Relaxed structures from a DFT study of an adlayer of IrCp on Ir(100)

They can include metastable forms and reference structures, such as a clean host or a free molecule. Learned potentials proposed many of the starting structures, and made any amorphous part.

A slab (C5H5Ir126), relaxed in rev-vdW-DF2 with the first 75 atoms held:
136
Lattice="13.643 0 0 0 13.643 0 0 0 27.5" pbc="T T F"
Ir 0 0 6
Ir 2.729 0 6
Ir 5.457 0 6
Ir 8.186 0 6
Ir 10.914 0 6
Ir 0 2.729 6
Ir 2.729 2.729 6
Ir 5.457 2.729 6
Ir 8.186 2.729 6
Ir 10.914 2.729 6
Ir 0 5.457 6
Ir 2.729 5.457 6
Ir 5.457 5.457 6
Ir 8.186 5.457 6
Ir 10.914 5.457 6
Ir 0 8.186 6
Ir 2.729 8.186 6
Ir 5.457 8.186 6
Ir 8.186 8.186 6
Ir 10.914 8.186 6
Ir 0 10.914 6
Ir 2.729 10.914 6
Ir 5.457 10.914 6
Ir 8.186 10.914 6
Ir 10.914 10.914 6
Ir 1.364 1.364 7.929
Ir 4.093 1.364 7.929
Ir 6.822 1.364 7.929
Ir 9.55 1.364 7.929
Ir 12.279 1.364 7.929
Ir 1.364 4.093 7.929
Ir 4.093 4.093 7.929
Ir 6.822 4.093 7.929
Ir 9.55 4.093 7.929
Ir 12.279 4.093 7.929
Ir 1.364 6.822 7.929
Ir 4.093 6.822 7.929
Ir 6.822 6.822 7.929
Ir 9.55 6.822 7.929
Ir 12.279 6.822 7.929
Ir 1.364 9.55 7.929
Ir 4.093 9.55 7.929
Ir 6.822 9.55 7.929
Ir 9.55 9.55 7.929
Ir 12.279 9.55 7.929
Ir 1.364 12.279 7.929
Ir 4.093 12.279 7.929
Ir 6.822 12.279 7.929
Ir 9.55 12.279 7.929
Ir 12.279 12.279 7.929
Ir 0 0 9.859
Ir 2.729 0 9.859
Ir 5.457 0 9.859
Ir 8.186 0 9.859
Ir 10.914 0 9.859
Ir 0 2.729 9.859
Ir 2.729 2.729 9.859
Ir 5.457 2.729 9.859
Ir 8.186 2.729 9.859
Ir 10.914 2.729 9.859
Ir 0 5.457 9.859
Ir 2.729 5.457 9.859
Ir 5.457 5.457 9.859
Ir 8.186 5.457 9.859
Ir 10.914 5.457 9.859
Ir 0 8.186 9.859
Ir 2.729 8.186 9.859
Ir 5.457 8.186 9.859
Ir 8.186 8.186 9.859
Ir 10.914 8.186 9.859
Ir 0 10.914 9.859
Ir 2.729 10.914 9.859
Ir 5.457 10.914 9.859
Ir 8.186 10.914 9.859
Ir 10.914 10.914 9.859
Ir 1.364 1.364 11.812
Ir 4.085 1.357 11.798
Ir 6.821 1.372 11.822
Ir 9.558 1.357 11.798
Ir 12.279 1.363 11.811
Ir 1.363 4.093 11.817
Ir 4.101 4.093 11.822
Ir 6.822 4.092 11.809
Ir 9.542 4.093 11.822
Ir 12.28 4.093 11.816
Ir 1.364 6.822 11.811
Ir 4.085 6.83 11.798
Ir 6.821 6.813 11.822
Ir 9.558 6.83 11.798
Ir 12.28 6.823 11.811
Ir 1.364 9.55 11.812
Ir 4.092 9.551 11.811
Ir 6.822 9.551 11.817
Ir 9.551 9.551 11.811
Ir 12.279 9.55 11.812
Ir 1.364 12.279 11.812
Ir 4.092 12.278 11.811
Ir 6.822 12.277 11.816
Ir 9.551 12.278 11.811
Ir 12.279 12.279 11.812
Ir 0 0.001 13.63
Ir 2.729 0.001 13.631
Ir 5.453 0.005 13.627
Ir 8.19 0.005 13.627
Ir 10.914 0.001 13.631
Ir 0 2.726 13.631
Ir 2.734 2.724 13.628
Ir 10.91 2.725 13.627
Ir 0 5.46 13.631
Ir 2.734 5.462 13.627
Ir 10.91 5.462 13.627
Ir 0 8.185 13.63
Ir 2.729 8.185 13.631
Ir 5.453 8.18 13.627
Ir 8.19 8.18 13.627
Ir 10.914 8.185 13.631
Ir 0 10.915 13.629
Ir 2.73 10.914 13.63
Ir 5.455 10.914 13.631
Ir 8.188 10.914 13.631
Ir 10.913 10.915 13.63
Ir 5.449 2.718 13.681
Ir 8.196 2.718 13.679
Ir 5.449 5.465 13.682
Ir 8.196 5.465 13.68
Ir 6.817 4.104 15.428
H 5.703 2.067 17.275
H 8.393 2.361 17.267
C 6.241 3.011 17.299
C 7.664 3.166 17.299
C 5.648 4.32 17.289
H 4.584 4.54 17.279
C 7.961 4.568 17.287
H 8.954 5.009 17.258
C 6.716 5.288 17.282
H 6.601 6.369 17.27

A slab (C10H10Ir127), relaxed in rev-vdW-DF2 with the first 75 atoms held:
147
Lattice="13.643 0 0 0 13.643 0 0 0 27.5" pbc="T T F"
Ir 0 0 6
Ir 2.729 0 6
Ir 5.457 0 6
Ir 8.186 0 6
Ir 10.914 0 6
Ir 0 2.729 6
Ir 2.729 2.729 6
Ir 5.457 2.729 6
Ir 8.186 2.729 6
Ir 10.914 2.729 6
Ir 0 5.457 6
Ir 2.729 5.457 6
Ir 5.457 5.457 6
Ir 8.186 5.457 6
Ir 10.914 5.457 6
Ir 0 8.186 6
Ir 2.729 8.186 6
Ir 5.457 8.186 6
Ir 8.186 8.186 6
Ir 10.914 8.186 6
Ir 0 10.914 6
Ir 2.729 10.914 6
Ir 5.457 10.914 6
Ir 8.186 10.914 6
Ir 10.914 10.914 6
Ir 1.364 1.364 7.929
Ir 4.093 1.364 7.929
Ir 6.822 1.364 7.929
Ir 9.55 1.364 7.929
Ir 12.279 1.364 7.929
Ir 1.364 4.093 7.929
Ir 4.093 4.093 7.929
Ir 6.822 4.093 7.929
Ir 9.55 4.093 7.929
Ir 12.279 4.093 7.929
Ir 1.364 6.822 7.929
Ir 4.093 6.822 7.929
Ir 6.822 6.822 7.929
Ir 9.55 6.822 7.929
Ir 12.279 6.822 7.929
Ir 1.364 9.55 7.929
Ir 4.093 9.55 7.929
Ir 6.822 9.55 7.929
Ir 9.55 9.55 7.929
Ir 12.279 9.55 7.929
Ir 1.364 12.279 7.929
Ir 4.093 12.279 7.929
Ir 6.822 12.279 7.929
Ir 9.55 12.279 7.929
Ir 12.279 12.279 7.929
Ir 0 0 9.859
Ir 2.729 0 9.859
Ir 5.457 0 9.859
Ir 8.186 0 9.859
Ir 10.914 0 9.859
Ir 0 2.729 9.859
Ir 2.729 2.729 9.859
Ir 5.457 2.729 9.859
Ir 8.186 2.729 9.859
Ir 10.914 2.729 9.859
Ir 0 5.457 9.859
Ir 2.729 5.457 9.859
Ir 5.457 5.457 9.859
Ir 8.186 5.457 9.859
Ir 10.914 5.457 9.859
Ir 0 8.186 9.859
Ir 2.729 8.186 9.859
Ir 5.457 8.186 9.859
Ir 8.186 8.186 9.859
Ir 10.914 8.186 9.859
Ir 0 10.914 9.859
Ir 2.729 10.914 9.859
Ir 5.457 10.914 9.859
Ir 8.186 10.914 9.859
Ir 10.914 10.914 9.859
Ir 1.365 1.356 11.821
Ir 4.101 1.372 11.797
Ir 6.821 1.366 11.81
Ir 9.55 1.366 11.815
Ir 12.273 1.372 11.798
Ir 1.364 4.094 11.816
Ir 4.094 4.094 11.811
Ir 6.821 4.092 11.811
Ir 9.55 4.092 11.816
Ir 12.279 4.093 11.811
Ir 1.365 6.819 11.816
Ir 4.093 6.82 11.809
Ir 6.813 6.813 11.797
Ir 9.551 6.829 11.82
Ir 12.286 6.813 11.798
Ir 4.099 9.542 11.802
Ir 6.829 9.549 11.819
Ir 12.262 9.542 11.809
Ir 1.365 9.558 11.825
Ir 9.549 9.551 11.807
Ir 1.364 12.279 11.807
Ir 4.085 12.28 11.819
Ir 6.815 12.286 11.803
Ir 9.55 12.271 11.825
Ir 12.294 12.285 11.809
Ir 5.453 0.003 13.627
Ir 10.923 -0.001 13.624
Ir 2.733 2.724 13.625
Ir 5.457 2.728 13.631
Ir 8.183 2.728 13.631
Ir 10.918 2.727 13.631
Ir 13.639 2.724 13.627
Ir 2.731 5.458 13.63
Ir 5.457 5.458 13.631
Ir 8.181 5.462 13.625
Ir 10.919 5.462 13.627
Ir 13.64 5.458 13.632
Ir 2.733 8.188 13.627
Ir 5.461 8.182 13.626
Ir 13.634 8.187 13.624
Ir 5.457 10.914 13.623
Ir 8.182 13.641 13.627
Ir 2.738 0.01 13.676
Ir 13.633 0.007 13.681
Ir 8.173 8.177 13.675
Ir 10.922 8.181 13.683
Ir 2.738 10.908 13.678
Ir 8.175 10.923 13.676
Ir 10.926 10.917 13.68
Ir 13.628 10.912 13.679
Ir 9.54 9.53 15.43
Ir 1.386 12.282 15.43
H 2.146 0.84 17.232
H 9.564 7.233 17.237
H 7.308 8.748 17.186
C 8.327 9.122 17.249
H 3.698 12.25 17.214
H 13.198 0.06 17.3
C 9.521 8.319 17.267
H 11.695 8.91 17.327
C 10.65 9.212 17.318
H 2.045 10.087 17.269
C 8.717 10.5 17.293
C 10.147 10.558 17.334
H 13.137 10.993 17.322
C 1.738 11.13 17.29
H 8.048 11.355 17.251
H 10.739 11.47 17.334
C 0.386 11.612 17.329
C 2.612 12.274 17.256
C 0.419 13.043 17.319
C 1.791 13.457 17.273

A slab (C10H10Ir127), relaxed in rev-vdW-DF2 with the first 75 atoms held:
147
Lattice="13.643 0 0 0 13.643 0 0 0 27.5" pbc="T T F"
Ir 0 0 6
Ir 2.729 0 6
Ir 5.457 0 6
Ir 8.186 0 6
Ir 10.914 0 6
Ir 0 2.729 6
Ir 2.729 2.729 6
Ir 5.457 2.729 6
Ir 8.186 2.729 6
Ir 10.914 2.729 6
Ir 0 5.457 6
Ir 2.729 5.457 6
Ir 5.457 5.457 6
Ir 8.186 5.457 6
Ir 10.914 5.457 6
Ir 0 8.186 6
Ir 2.729 8.186 6
Ir 5.457 8.186 6
Ir 8.186 8.186 6
Ir 10.914 8.186 6
Ir 0 10.914 6
Ir 2.729 10.914 6
Ir 5.457 10.914 6
Ir 8.186 10.914 6
Ir 10.914 10.914 6
Ir 1.364 1.364 7.929
Ir 4.093 1.364 7.929
Ir 6.822 1.364 7.929
Ir 9.55 1.364 7.929
Ir 12.279 1.364 7.929
Ir 1.364 4.093 7.929
Ir 4.093 4.093 7.929
Ir 6.822 4.093 7.929
Ir 9.55 4.093 7.929
Ir 12.279 4.093 7.929
Ir 1.364 6.822 7.929
Ir 4.093 6.822 7.929
Ir 6.822 6.822 7.929
Ir 9.55 6.822 7.929
Ir 12.279 6.822 7.929
Ir 1.364 9.55 7.929
Ir 4.093 9.55 7.929
Ir 6.822 9.55 7.929
Ir 9.55 9.55 7.929
Ir 12.279 9.55 7.929
Ir 1.364 12.279 7.929
Ir 4.093 12.279 7.929
Ir 6.822 12.279 7.929
Ir 9.55 12.279 7.929
Ir 12.279 12.279 7.929
Ir 0 0 9.859
Ir 2.729 0 9.859
Ir 5.457 0 9.859
Ir 8.186 0 9.859
Ir 10.914 0 9.859
Ir 0 2.729 9.859
Ir 2.729 2.729 9.859
Ir 5.457 2.729 9.859
Ir 8.186 2.729 9.859
Ir 10.914 2.729 9.859
Ir 0 5.457 9.859
Ir 2.729 5.457 9.859
Ir 5.457 5.457 9.859
Ir 8.186 5.457 9.859
Ir 10.914 5.457 9.859
Ir 0 8.186 9.859
Ir 2.729 8.186 9.859
Ir 5.457 8.186 9.859
Ir 8.186 8.186 9.859
Ir 10.914 8.186 9.859
Ir 0 10.914 9.859
Ir 2.729 10.914 9.859
Ir 5.457 10.914 9.859
Ir 8.186 10.914 9.859
Ir 10.914 10.914 9.859
Ir 1.363 1.374 11.82
Ir 4.1 1.356 11.796
Ir 6.814 1.373 11.796
Ir 9.55 1.355 11.821
Ir 12.278 1.364 11.781
Ir 1.364 4.094 11.809
Ir 4.085 4.092 11.821
Ir 6.822 4.094 11.815
Ir 9.549 4.094 11.821
Ir 12.288 4.091 11.821
Ir 1.364 6.814 11.821
Ir 4.1 6.828 11.798
Ir 6.821 6.822 11.81
Ir 9.55 6.821 11.815
Ir 12.271 6.828 11.797
Ir 4.094 9.55 11.81
Ir 6.814 9.543 11.798
Ir 12.286 9.544 11.797
Ir 1.365 9.551 11.815
Ir 9.55 9.557 11.821
Ir 1.366 12.278 11.82
Ir 4.093 12.278 11.816
Ir 6.83 12.28 11.822
Ir 9.551 12.277 11.808
Ir 12.27 12.28 11.82
Ir 2.733 0.008 13.627
Ir 5.462 0.006 13.627
Ir 13.635 0.009 13.624
Ir 5.453 2.723 13.627
Ir 8.181 2.72 13.627
Ir 10.923 2.719 13.624
Ir 5.454 5.462 13.627
Ir 8.184 5.459 13.631
Ir 10.922 5.461 13.627
Ir 2.733 8.183 13.627
Ir 5.457 8.186 13.632
Ir 8.181 8.189 13.627
Ir 10.919 8.189 13.627
Ir 13.638 8.183 13.627
Ir 2.731 10.912 13.631
Ir 5.461 10.91 13.627
Ir 13.635 10.911 13.627
Ir 8.178 0.007 13.681
Ir 10.925 0.009 13.682
Ir 2.739 2.72 13.68
Ir 13.633 2.72 13.682
Ir 2.737 5.468 13.676
Ir 13.633 5.469 13.678
Ir 8.178 10.904 13.677
Ir 10.925 10.903 13.678
Ir 1.367 4.08 15.427
Ir 9.54 12.287 15.428
H 2.654 6.05 17.245
H 8.525 10.18 17.242
H 9.195 0.88 17.282
H 1.457 1.823 17.279
C 1.416 2.909 17.287
H 12.843 3.349 17.277
H 3.594 3.507 17.253
C 0.223 3.716 17.295
C 2.548 3.801 17.28
C 0.62 5.094 17.297
C 2.05 5.147 17.287
H 13.595 5.95 17.26
H 11.195 10.615 17.258
C 9.012 11.151 17.282
C 10.425 11.381 17.298
C 8.351 12.428 17.279
H 7.277 12.592 17.259
C 10.648 12.796 17.301
H 11.617 13.287 17.276
C 9.367 13.451 17.291

A slab (C10H10Ir127), relaxed in rev-vdW-DF2 with the first 75 atoms held:
147
Lattice="13.643 0 0 0 13.643 0 0 0 27.5" pbc="T T F"
Ir 0 0 6
Ir 2.729 0 6
Ir 5.457 0 6
Ir 8.186 0 6
Ir 10.914 0 6
Ir 0 2.729 6
Ir 2.729 2.729 6
Ir 5.457 2.729 6
Ir 8.186 2.729 6
Ir 10.914 2.729 6
Ir 0 5.457 6
Ir 2.729 5.457 6
Ir 5.457 5.457 6
Ir 8.186 5.457 6
Ir 10.914 5.457 6
Ir 0 8.186 6
Ir 2.729 8.186 6
Ir 5.457 8.186 6
Ir 8.186 8.186 6
Ir 10.914 8.186 6
Ir 0 10.914 6
Ir 2.729 10.914 6
Ir 5.457 10.914 6
Ir 8.186 10.914 6
Ir 10.914 10.914 6
Ir 1.364 1.364 7.929
Ir 4.093 1.364 7.929
Ir 6.822 1.364 7.929
Ir 9.55 1.364 7.929
Ir 12.279 1.364 7.929
Ir 1.364 4.093 7.929
Ir 4.093 4.093 7.929
Ir 6.822 4.093 7.929
Ir 9.55 4.093 7.929
Ir 12.279 4.093 7.929
Ir 1.364 6.822 7.929
Ir 4.093 6.822 7.929
Ir 6.822 6.822 7.929
Ir 9.55 6.822 7.929
Ir 12.279 6.822 7.929
Ir 1.364 9.55 7.929
Ir 4.093 9.55 7.929
Ir 6.822 9.55 7.929
Ir 9.55 9.55 7.929
Ir 12.279 9.55 7.929
Ir 1.364 12.279 7.929
Ir 4.093 12.279 7.929
Ir 6.822 12.279 7.929
Ir 9.55 12.279 7.929
Ir 12.279 12.279 7.929
Ir 0 0 9.859
Ir 2.729 0 9.859
Ir 5.457 0 9.859
Ir 8.186 0 9.859
Ir 10.914 0 9.859
Ir 0 2.729 9.859
Ir 2.729 2.729 9.859
Ir 5.457 2.729 9.859
Ir 8.186 2.729 9.859
Ir 10.914 2.729 9.859
Ir 0 5.457 9.859
Ir 2.729 5.457 9.859
Ir 5.457 5.457 9.859
Ir 8.186 5.457 9.859
Ir 10.914 5.457 9.859
Ir 0 8.186 9.859
Ir 2.729 8.186 9.859
Ir 5.457 8.186 9.859
Ir 8.186 8.186 9.859
Ir 10.914 8.186 9.859
Ir 0 10.914 9.859
Ir 2.729 10.914 9.859
Ir 5.457 10.914 9.859
Ir 8.186 10.914 9.859
Ir 10.914 10.914 9.859
Ir 1.362 1.364 11.807
Ir 4.077 1.356 11.808
Ir 6.822 1.372 11.825
Ir 9.556 1.356 11.802
Ir 12.286 1.363 11.819
Ir 1.365 4.085 11.825
Ir 4.109 4.099 11.808
Ir 6.823 4.094 11.807
Ir 9.543 4.093 11.82
Ir 12.273 4.1 11.803
Ir 1.364 6.823 11.816
Ir 4.086 6.829 11.797
Ir 6.821 6.814 11.82
Ir 9.558 6.829 11.798
Ir 12.278 6.823 11.81
Ir 1.364 9.549 11.816
Ir 12.278 9.549 11.811
Ir 4.093 9.55 11.81
Ir 6.822 9.552 11.815
Ir 9.551 9.551 11.811
Ir 1.365 12.286 11.82
Ir 4.101 12.27 11.797
Ir 6.822 12.277 11.816
Ir 9.55 12.277 11.81
Ir 12.271 12.271 11.798
Ir 5.448 0.001 13.624
Ir 8.19 0.003 13.628
Ir 10.914 2.728 13.623
Ir 2.738 5.456 13.624
Ir 10.91 5.46 13.628
Ir 13.639 5.454 13.628
Ir 2.732 8.184 13.631
Ir 5.453 8.181 13.627
Ir 8.19 8.182 13.625
Ir 10.915 8.185 13.631
Ir 13.641 8.185 13.631
Ir 2.734 10.919 13.627
Ir 5.454 10.915 13.631
Ir 8.188 10.915 13.631
Ir 10.914 10.915 13.631
Ir 13.639 10.919 13.626
Ir 10.918 13.64 13.627
Ir 2.741 2.73 13.679
Ir 5.444 2.728 13.681
Ir 8.196 2.723 13.678
Ir 13.632 2.735 13.678
Ir 5.448 5.466 13.68
Ir 8.197 5.468 13.675
Ir 2.737 13.636 13.68
Ir 13.63 13.634 13.675
Ir 1.372 1.354 15.43
Ir 6.824 4.087 15.429
H 13.033 0.051 17.225
H 9.023 3.319 17.232
H 8.324 5.936 17.224
H 1.932 12.755 17.243
C 1.637 0.158 17.275
C 0.292 0.656 17.278
H 3.615 1.24 17.297
C 2.529 1.289 17.297
H 6.746 1.838 17.293
C 0.345 2.086 17.299
C 1.723 2.483 17.309
H 13.134 2.756 17.262
C 6.802 2.924 17.295
H 2.083 3.509 17.303
H 4.635 3.57 17.312
C 8.009 3.708 17.274
C 5.688 3.838 17.309
C 7.639 5.094 17.279
C 6.211 5.176 17.299
H 5.625 6.091 17.267

A slab (C10H10Ir127), relaxed in rev-vdW-DF2 with the first 75 atoms held:
147
Lattice="13.643 0 0 0 13.643 0 0 0 27.5" pbc="T T F"
Ir 0 0 6
Ir 2.729 0 6
Ir 5.457 0 6
Ir 8.186 0 6
Ir 10.914 0 6
Ir 0 2.729 6
Ir 2.729 2.729 6
Ir 5.457 2.729 6
Ir 8.186 2.729 6
Ir 10.914 2.729 6
Ir 0 5.457 6
Ir 2.729 5.457 6
Ir 5.457 5.457 6
Ir 8.186 5.457 6
Ir 10.914 5.457 6
Ir 0 8.186 6
Ir 2.729 8.186 6
Ir 5.457 8.186 6
Ir 8.186 8.186 6
Ir 10.914 8.186 6
Ir 0 10.914 6
Ir 2.729 10.914 6
Ir 5.457 10.914 6
Ir 8.186 10.914 6
Ir 10.914 10.914 6
Ir 1.364 1.364 7.929
Ir 4.093 1.364 7.929
Ir 6.822 1.364 7.929
Ir 9.55 1.364 7.929
Ir 12.279 1.364 7.929
Ir 1.364 4.093 7.929
Ir 4.093 4.093 7.929
Ir 6.822 4.093 7.929
Ir 9.55 4.093 7.929
Ir 12.279 4.093 7.929
Ir 1.364 6.822 7.929
Ir 4.093 6.822 7.929
Ir 6.822 6.822 7.929
Ir 9.55 6.822 7.929
Ir 12.279 6.822 7.929
Ir 1.364 9.55 7.929
Ir 4.093 9.55 7.929
Ir 6.822 9.55 7.929
Ir 9.55 9.55 7.929
Ir 12.279 9.55 7.929
Ir 1.364 12.279 7.929
Ir 4.093 12.279 7.929
Ir 6.822 12.279 7.929
Ir 9.55 12.279 7.929
Ir 12.279 12.279 7.929
Ir 0 0 9.859
Ir 2.729 0 9.859
Ir 5.457 0 9.859
Ir 8.186 0 9.859
Ir 10.914 0 9.859
Ir 0 2.729 9.859
Ir 2.729 2.729 9.859
Ir 5.457 2.729 9.859
Ir 8.186 2.729 9.859
Ir 10.914 2.729 9.859
Ir 0 5.457 9.859
Ir 2.729 5.457 9.859
Ir 5.457 5.457 9.859
Ir 8.186 5.457 9.859
Ir 10.914 5.457 9.859
Ir 0 8.186 9.859
Ir 2.729 8.186 9.859
Ir 5.457 8.186 9.859
Ir 8.186 8.186 9.859
Ir 10.914 8.186 9.859
Ir 0 10.914 9.859
Ir 2.729 10.914 9.859
Ir 5.457 10.914 9.859
Ir 8.186 10.914 9.859
Ir 10.914 10.914 9.859
Ir 1.364 1.363 11.81
Ir 4.085 1.356 11.797
Ir 6.82 1.372 11.819
Ir 9.558 1.358 11.803
Ir 12.28 1.364 11.809
Ir 1.363 4.093 11.816
Ir 4.101 4.093 11.821
Ir 6.822 4.093 11.807
Ir 9.543 4.092 11.825
Ir 12.281 4.093 11.815
Ir 1.364 6.822 11.811
Ir 4.085 6.828 11.798
Ir 6.814 6.806 11.809
Ir 9.558 6.837 11.809
Ir 12.287 6.815 11.798
Ir 1.365 9.55 11.816
Ir 12.27 9.55 11.821
Ir 4.09 9.55 11.815
Ir 6.828 9.551 11.824
Ir 9.549 9.551 11.807
Ir 1.365 12.28 11.811
Ir 4.091 12.279 11.81
Ir 6.814 12.285 11.803
Ir 9.552 12.271 11.82
Ir 12.287 12.287 11.797
Ir -0.001 0 13.631
Ir 2.729 0 13.63
Ir 5.454 0.004 13.627
Ir 8.186 0 13.623
Ir -0.001 2.726 13.63
Ir 2.734 2.724 13.625
Ir 10.912 2.724 13.627
Ir 2.734 5.462 13.627
Ir 10.914 5.466 13.624
Ir 13.642 5.461 13.631
Ir 2.73 8.182 13.631
Ir 5.458 8.177 13.624
Ir 13.638 8.181 13.627
Ir 2.729 10.917 13.63
Ir 5.459 10.919 13.627
Ir 13.638 10.919 13.625
Ir 10.918 13.639 13.627
Ir 5.449 2.719 13.677
Ir 8.194 2.719 13.677
Ir 5.451 5.467 13.681
Ir 8.188 5.471 13.679
Ir 8.182 8.172 13.678
Ir 10.92 8.177 13.681
Ir 8.177 10.925 13.677
Ir 10.922 10.925 13.677
Ir 6.806 4.076 15.431
Ir 9.568 9.556 15.43
H 6.456 1.777 17.205
H 4.53 3.701 17.233
H 10.25 11.786 17.222
C 6.623 2.85 17.254
H 8.873 3.018 17.267
C 7.902 3.506 17.297
C 5.603 3.868 17.267
C 7.673 4.919 17.338
C 6.259 5.147 17.318
H 8.445 5.683 17.334
H 5.763 6.114 17.308
H 10.257 7.395 17.297
H 7.666 8.247 17.301
C 9.915 8.427 17.305
C 8.552 8.876 17.319
C 10.765 9.589 17.275
H 11.852 9.587 17.254
C 8.553 10.308 17.297
C 9.917 10.753 17.267
H 7.673 10.944 17.257

A slab (C15H15Ir128), relaxed in rev-vdW-DF2 with the first 75 atoms held:
158
Lattice="13.643 0 0 0 13.643 0 0 0 27.5" pbc="T T F"
Ir 0 0 6
Ir 2.729 0 6
Ir 5.457 0 6
Ir 8.186 0 6
Ir 10.914 0 6
Ir 0 2.729 6
Ir 2.729 2.729 6
Ir 5.457 2.729 6
Ir 8.186 2.729 6
Ir 10.914 2.729 6
Ir 0 5.457 6
Ir 2.729 5.457 6
Ir 5.457 5.457 6
Ir 8.186 5.457 6
Ir 10.914 5.457 6
Ir 0 8.186 6
Ir 2.729 8.186 6
Ir 5.457 8.186 6
Ir 8.186 8.186 6
Ir 10.914 8.186 6
Ir 0 10.914 6
Ir 2.729 10.914 6
Ir 5.457 10.914 6
Ir 8.186 10.914 6
Ir 10.914 10.914 6
Ir 1.364 1.364 7.929
Ir 4.093 1.364 7.929
Ir 6.822 1.364 7.929
Ir 9.55 1.364 7.929
Ir 12.279 1.364 7.929
Ir 1.364 4.093 7.929
Ir 4.093 4.093 7.929
Ir 6.822 4.093 7.929
Ir 9.55 4.093 7.929
Ir 12.279 4.093 7.929
Ir 1.364 6.822 7.929
Ir 4.093 6.822 7.929
Ir 6.822 6.822 7.929
Ir 9.55 6.822 7.929
Ir 12.279 6.822 7.929
Ir 1.364 9.55 7.929
Ir 4.093 9.55 7.929
Ir 6.822 9.55 7.929
Ir 9.55 9.55 7.929
Ir 12.279 9.55 7.929
Ir 1.364 12.279 7.929
Ir 4.093 12.279 7.929
Ir 6.822 12.279 7.929
Ir 9.55 12.279 7.929
Ir 12.279 12.279 7.929
Ir 0 0 9.859
Ir 2.729 0 9.859
Ir 5.457 0 9.859
Ir 8.186 0 9.859
Ir 10.914 0 9.859
Ir 0 2.729 9.859
Ir 2.729 2.729 9.859
Ir 5.457 2.729 9.859
Ir 8.186 2.729 9.859
Ir 10.914 2.729 9.859
Ir 0 5.457 9.859
Ir 2.729 5.457 9.859
Ir 5.457 5.457 9.859
Ir 8.186 5.457 9.859
Ir 10.914 5.457 9.859
Ir 0 8.186 9.859
Ir 2.729 8.186 9.859
Ir 5.457 8.186 9.859
Ir 8.186 8.186 9.859
Ir 10.914 8.186 9.859
Ir 0 10.914 9.859
Ir 2.729 10.914 9.859
Ir 5.457 10.914 9.859
Ir 8.186 10.914 9.859
Ir 10.914 10.914 9.859
Ir 6.828 1.35 11.813
Ir 1.35 1.358 11.808
Ir 4.087 1.379 11.813
Ir 9.566 1.37 11.807
Ir 12.28 1.365 11.805
Ir 1.38 4.1 11.808
Ir 4.094 4.093 11.805
Ir 6.815 4.095 11.823
Ir 9.545 4.1 11.802
Ir 12.277 4.086 11.823
Ir 1.358 6.83 11.797
Ir 4.091 6.814 11.818
Ir 6.829 6.828 11.801
Ir 9.551 6.823 11.808
Ir 12.278 6.824 11.815
Ir 1.364 9.549 11.809
Ir 4.086 9.544 11.802
Ir 9.558 9.542 11.797
Ir 12.28 9.548 11.815
Ir 6.824 9.558 11.818
Ir 1.369 12.271 11.802
Ir 4.1 12.277 11.823
Ir 6.82 12.277 11.804
Ir 9.534 12.271 11.807
Ir 12.279 12.287 11.824
Ir 2.725 0.005 13.621
Ir 8.19 2.724 13.62
Ir 0.009 5.457 13.622
Ir 8.185 5.461 13.627
Ir 10.91 5.456 13.627
Ir 0.004 8.185 13.631
Ir 2.725 8.182 13.627
Ir 5.457 8.186 13.621
Ir 8.19 8.19 13.627
Ir 10.911 8.186 13.631
Ir 0.004 10.917 13.628
Ir 2.73 10.912 13.627
Ir 10.905 10.915 13.622
Ir 5.454 0.01 13.676
Ir 8.196 0.001 13.68
Ir 0.017 2.733 13.673
Ir 2.719 2.727 13.681
Ir 5.461 2.716 13.676
Ir 10.904 2.735 13.677
Ir 2.72 5.464 13.678
Ir 5.467 5.468 13.672
Ir 5.447 10.903 13.673
Ir 8.194 10.905 13.676
Ir 0.011 13.64 13.679
Ir 10.901 13.642 13.677
Ir 12.27 1.358 15.429
Ir 4.098 4.122 15.432
Ir 6.835 12.267 15.431
H 0.233 3.086 17.245
H 11.2 3.439 17.244
C 5.306 4.555 17.247
H 6.332 4.907 17.177
C 4.126 5.38 17.236
H 4.103 6.465 17.171
H 7.556 10.022 17.192
H 4.957 10.795 17.215
C 12.14 0.192 17.294
H 0.738 0.417 17.266
H 7.436 0.771 17.343
C 13.4 0.886 17.296
H 10.025 0.995 17.27
C 11.094 1.186 17.287
H 5.543 2.321 17.309
C 13.134 2.294 17.294
C 11.715 2.482 17.286
C 4.886 3.187 17.326
C 2.98 4.511 17.307
H 1.942 4.833 17.3
C 7.194 11.045 17.254
C 5.82 11.454 17.277
C 8.012 12.231 17.288
H 9.098 12.253 17.278
H 12.007 12.757 17.287
C 5.779 12.883 17.32
C 7.13 13.371 17.327
H 4.877 13.489 17.301
H 2.839 2.262 17.384
C 3.455 3.157 17.362
